Calculated properties

In$_4$CuAg in I422, (100) slab, film thickness 6.8 Å by DFT (r2SCAN) => workfunction 4.22 eV
Ga$_4$P$_2$AsSb in R3m, selenium at the antimony position, 1-in-4 replacement by DFT (PBE) => cell parameter a 4.063 Å, c-axis lattice parameter 39.74 Å, mean dopant–neighbour distance over the 4 closest atoms 2.597 Å, relative change in volume per atom -0.336 %
Sn$_3$ZrS$_8$ in P2/m, freestanding sheet, 2-layer stack by r2SCAN+rVV10 => ionization potential (IP) 6.97 eV
AlVSb in P3$_1$12 by DFT (PBE) => density of states within about 0.4 eV of the Fermi energy 0.602 states/eV per atom, near-E$_F$ spin polarization 9.22 %, largest single-site spin moment (m$_{max}$) 0.454 μ_B
HgCd$_5$S$_3$TeSe$_2$ in Pm by Stillinger-Weber (force field) => Hill-averaged shear modulus G$_H$ 30.29 GPa, Young's modulus E in the Hill approximation 76.91 GPa, max. Γ phonon freq. (computed cell) 358.3 cm^-1, energy of mixing ΔE$_{mix}$ (reference states: Cd$_5$HgS$_3$Te$_3$ and Cd$_5$HgS$_3$Se$_3$, both in space group Pm) 0.565 meV atom⁻¹, Poisson's ratio ν$_H$ in the Hill approximation 0.270, isotropic aggregate V$_P$ 4.060 km/s
cubic Laves phase Zn$_2$Zr by DFT (PBE) (remark: doubtful) => density of states within about 0.4 eV of the Fermi energy 0.932 states/eV per atom
GaInTe$_2$ in R-3m, magnesium at the indium position, 1-in-7 replacement by DFT (PBEsol) => density of states within about 0.4 eV of the Fermi energy 0.397 states/eV per atom
Hg$_3$Cd$_2$ZnS$_3$Te$_3$ in Cm, (010) slab, film thickness 19.5 Å by hybrid DFT (HSE06) => computed bandgap energy 0.89 eV
Pb2SSe in R-3m, (11-20) surface, 4.3 Å film by hybrid DFT (HSE06) => ionization potential (IP) 5.22 eV
HgIn in R-3m by DFT (PBE) => density of states within about 0.4 eV of the Fermi energy 0.446 states/eV per atom
WMoTe2Se2, sheet by LAK => CBM depth below vacuum 3.46 eV
Ga3Al2As5 in R3m, (11-20) surface, 6.1 Å film by DFT (PBE) => computed lowest direct bandgap 0.531 eV; vs experiment: Al0.40Ga0.60As (alloy, F-43m): band gap = 1.92 eV (film, 296 K, band-edge photoluminescence peak energy, composition by AES)